{"formula": "MgGa₂HfO₆", "sg": "R3, No. 146", "xc": "r²SCAN+D3(BJ)-ATM", "mean electron mass [electron masses]": 0.38}
{"formula": "Cs₃Rb₂AgSb₂", "sg": "R3̄m, No. 166", "xc": "GGA-PBEsol", "mean electron mass [electron masses]": 0.18}
{"formula": "Pb5S4Se", "sg": "C2/m", "xc": "r²SCAN", "remark": "doubtful", "mean electron mass [electron masses]": 0.17}
{"formula": "HfTi₂GeC₄", "sg": "P3m1, No. 156", "xc": "GGA-PBEsol", "mean electron mass [electron masses]": 0.46}
{"formula": "AuIrS₂", "sg": "R3̄m, No. 166", "xc": "r²SCAN", "mean electron mass [electron masses]": 0.38}
{"formula": "AlPOTe₃", "sg": "P1, No. 1", "xc": "DFT-LDA", "mean electron mass [electron masses]": 0.61}
{"formula": "SrPb₂O₂I₂", "sg": "C2/m, No. 12", "xc": "r²SCAN", "mean electron mass [electron masses]": 0.53}
{"formula": "Sc₅GaN₆", "sg": "Pmmm, No. 47", "xc": "TASK", "remark": "doubtful", "mean electron mass [electron masses]": 0.32}
{"formula": "Sr₂MgN₆C₆O₆", "sg": "R3̄, No. 148", "xc": "GGA-PBEsol", "mean electron mass [electron masses]": 1.79}
{"formula": "Mg₃Cd₂ZnS₆", "sg": "P3m1, No. 156", "xc": "LMBJ", "mean electron mass [electron masses]": 0.36}
{"formula": "Al4SeS3", "sg": "Cm", "xc": "r²SCAN+D3(BJ)", "remark": "doubtful", "mean electron mass [electron masses]": 0.46}
{"formula": "CsRbLi₄AsP", "sg": "Pmm2, No. 25", "xc": "rSCAN", "mean electron mass [electron masses]": 0.28}
{"formula": "Cd4S2SeTe", "sg": "P-4m2", "xc": "GGA-PBEsol", "mean electron mass [electron masses]": 0.06}
{"formula": "Mo3Se4TeS", "sg": "Cm", "xc": "r²SCAN+rVV10", "remark": "doubtful: the gap is so narrow that the bands may be inverted", "mean electron mass [electron masses]": 0.97}
{"formula": "Al2InGaTe2SeS", "sg": "Cm", "xc": "HSE06+D3(BJ)", "remark": "doubtful", "mean electron mass [electron masses]": 0.39}
{"formula": "Sr₂GeSiN₄", "sg": "I4̄, No. 82", "xc": "AK13", "mean electron mass [electron masses]": 1.95}
{"formula": "BaSr₃Cl₄I₄", "sg": "I4mm, No. 107", "xc": "HSE", "mean electron mass [electron masses]": 0.45}
{"formula": "Rb2K2CdBi2", "sg": "R-3m", "xc": "r²SCAN", "mean electron mass [electron masses]": 0.20}
{"formula": "Cs₂Mg₂SbBi", "sg": "P4mm, No. 99", "xc": "r²SCAN", "mean electron mass [electron masses]": 0.30}
{"formula": "SrZnOTe", "sg": "P6₃mc, No. 186", "xc": "MS0", "mean electron mass [electron masses]": 0.20}
{"formula": "SrZn₂P₂", "sg": "P3̄m1, No. 164", "xc": "DFT-LDA", "mean electron mass [electron masses]": 0.32}
{"formula": "Li₂CdPbBr₆", "sg": "R3, No. 146", "xc": "GGA-PBEsol", "remark": "doubtful", "mean electron mass [electron masses]": 0.61}
{"formula": "Nb₂MoO₈", "sg": "Cmm2, No. 35", "xc": "TASK", "remark": "doubtful", "mean electron mass [electron masses]": 1.60}
{"formula": "Ba3Hf2S7", "sg": "I4/mmm", "xc": "TASK", "mean electron mass [electron masses]": 0.30}